Calculated properties

[r2SCAN] amorphous InGaZnO4 of low density (5.24 g/cm³), O atom (bonded to 2 Ga and 1 Zn; to 2 Ga and 2 Zn without the defect; 3.66 Å from the defect) at interstitial H (charge +1; as a hydroxyl; nearest metals Ga at 2.5 Å, Zn at 2.5 Å, Zn at 2.9 Å, In at 3.1 Å and In at 3.4 Å) (remark: not checked against measurements; a learned potential made the glass; without the cell's charged background, about 0.2 eV higher per unit of positive charge; with the core hole its sign may differ): initial-state O 1s core-level shift (CLS) from the mean O binding energy in the defect-free film = -0.03 eV, initial-state O 1s core-level binding energy shift relative to the same atom in the defect-free structure = -0.78 eV